Calculated properties

LaBN₂ (space group Cmc2₁) by r²SCAN -> total magnetic moment per atom 0.00 μB/atom
PbGeS₂ (space group P2₁/m) by rev-vdW-DF2 -> total magnetic moment per atom 0.00 μB/atom
NaTl₂NbTe₄ (space group I4̄2m) by r2SCAN+rVV10 -> total magnetic moment per atom 0.00 μB/atom
B2 LuPd by r²SCAN -> total magnetic moment per atom 0.00 μB/atom
YZnSbTe (space group P3m1) by r2SCAN+rVV10 -> total magnetic moment per atom 0.00 μB/atom
MgSc₂Te₄ (space group R3̄m) by r2SCAN+rVV10 -> total magnetic moment per atom 0.00 μB/atom
LuH (space group R3̄m) by GGA-PBEsol -> total magnetic moment per atom 0.00 μB/atom
ScMg2NbC (space group P3m1) by r²SCAN -> total magnetic moment per atom 0.00 μB/atom
KHgScS₃ (space group P2₁/m) by r2SCAN+rVV10 -> total magnetic moment per atom 0.00 μB/atom
Li₂CaHfS₄ (space group C2) by r2SCANh -> total magnetic moment per atom 0.00 μB/atom
Sr2YH7 (space group Imm2) by r2SCAN+rVV10 -> total magnetic moment per atom 0.00 μB/atom
SiAsH (space group P3m1) by HSE06+D3 -> total magnetic moment per atom 0.00 μB/atom
LaThP₂ (space group R3̄m) by GGA-PBEsol -> total magnetic moment per atom 0.00 μB/atom
PbHg₂I₃Cl₃ (space group R3) by r2SCAN+rVV10 -> total magnetic moment per atom 0.00 μB/atom
Re₃H (space group P6₃22) by r²SCAN -> total magnetic moment per atom 0.00 μB/atom
Ti₂Ga (space group P6₃/mmc) by r2SCAN+rVV10 (remark: the magnetic order is undecided) -> total magnetic moment per atom 0.21 μB/atom
TaCdPbSb (space group P4/nmm) by r²SCAN -> total magnetic moment per atom 0.00 μB/atom
rock salt SnP by r²SCAN -> total magnetic moment per atom 0.00 μB/atom
AgCuO₂ (space group C2/m) by r²SCAN -> total magnetic moment per atom 0.00 μB/atom
B2 MgTl by r²SCAN -> total magnetic moment per atom 0.00 μB/atom
LiNiGe (space group P4/nmm) by r²SCAN -> total magnetic moment per atom 0.00 μB/atom
AgCu₂PSe₄ (space group Pmn2₁) by r²SCAN -> total magnetic moment per atom 0.00 μB/atom
Ba₄Cu₇Ge₃P₁₃ (space group R3c) by r²SCAN -> total magnetic moment per atom 0.00 μB/atom
MgPd2Pb (space group Fm-3m) by GGA-PBEsol -> total magnetic moment per atom 0.00 μB/atom